Task: estimate the r2SCAN+rVV10 result for trigonal ZrSnW2N6 (P3, trigonal).
Answer: average volume per atom 16.1 Å³/atom